## dissociation of adsorbed NH<sub>3</sub> into adsorbed NH<sub>2</sub> and H on Cl-precovered Mo(110) (8.9 Cl atoms per nm²), periodic surface cell of 1.12 square nanometres
harmonic transition-state theory on rev-vdW-DF2 results
remark: this method missed its lab check on clean surfaces' barriers; the layer rearranges into a higher form than its reference, and a lower one may exist; the barrier may be too high, as the path starts above the reactants' lowest state
log10 of the rate constant of the forward reaction in s⁻¹ at 200 °C: 1.4
log10 of the rate constant of the forward reaction in s⁻¹ at 300 °C: 3.3
log10 of the rate constant of the forward reaction in s⁻¹ at 400 °C: 4.7
log10 of the reverse rate constant in s⁻¹ at 300 °C, per site at unit coverages: 3.2

## O<sub>2</sub> dissociation (O<sub>2</sub>* → 2 O*) on Ru(0001) with 1.3 preadsorbed Cp ligands per nm², periodic surface cell of 1.59 square nanometres
harmonic transition-state theory on rev-vdW-DF2 results
remark: this method missed its lab check on clean surfaces' barriers; an adsorbed state may be short-lived; it may split as it lands
log10 of the rate constant of the forward reaction in s⁻¹ at 200 °C: 13.0
log10 of the rate constant of the forward reaction in s⁻¹ at 300 °C: 13.1
log10 of the rate constant of the forward reaction in s⁻¹ at 400 °C: 13.1

## dissociation step *CCHCHC(C)O → *CHCHC + *CCO on the (211) facet of Rh
harmonic transition-state theory on RPBE//rev-vdW-DF2 results
log10 of the rate constant of the forward reaction in s⁻¹ at 200 °C: 4.9
log10 of the rate constant of the forward reaction in s⁻¹ at 300 °C: 6.5
log10 of the rate constant of the forward reaction in s⁻¹ at 400 °C: 7.6
log10 of the reverse rate constant in s⁻¹ at 300 °C, per site at unit coverages: 2.2

## surface reaction CHCHCHC(ads) + O(ads) → CCHCHC(ads) + OH(ads) on Ir(111)
harmonic transition-state theory on rev-vdW-DF2 results
remark: this method missed its lab check on barriers
200 °C forward rate constant per site at unit coverages, log10(k/s⁻¹): -0.4
300 °C forward rate constant per site at unit coverages, log10(k/s⁻¹): 2.0
400 °C forward rate constant per site at unit coverages, log10(k/s⁻¹): 3.8
log10 of the reverse rate constant in s⁻¹ at 300 °C, per site at unit coverages: 1.5